formula; space group; functional; result
Ba3Pd2In; P21/c; DFT (r2SCAN); "Ba 5d projected DOS at the Fermi level (states/eV per Ba atom) 0.68; Pd 4d projected DOS at the Fermi level (states/eV per Pd atom) 0.16; In 5s projected DOS at the Fermi level (states/eV per In atom) 0.023; In 5p projected DOS at the Fermi level (states/eV per In atom) 1.29"
LaAuZn₂Ga; Imm2, no. 44; DFT (r2SCAN); "La 5d projected DOS at the Fermi level (states/eV per La atom) 1.26; La 4f projected DOS at the Fermi level (states/eV per La atom) 0.095; Au 5d projected DOS at the Fermi level (states/eV per Au atom) 0.10; Zn 3d projected DOS at the Fermi level (states/eV per Zn atom) 0.014; Ga 4s projected DOS at the Fermi level (states/eV per Ga atom) 0.051; Ga 4p projected DOS at the Fermi level (states/eV per Ga atom) 0.57"
Nb2Ru2Zn; Cmcm; DFT (r2SCAN); "Nb 4d projected DOS at the Fermi level (states/eV per Nb atom) 0.76; Ru 4d projected DOS at the Fermi level (states/eV per Ru atom) 0.59; Zn 3d projected DOS at the Fermi level (states/eV per Zn atom) 0.043"
YPt₂Al₃; C2/m, no. 12; DFT (r2SCAN); "Y 4d projected DOS at the Fermi level (states/eV per Y atom) 0.69; Pt 5d projected DOS at the Fermi level (states/eV per Pt atom) 0.20; Al 3p projected DOS at the Fermi level (states/eV per Al atom) 0.35"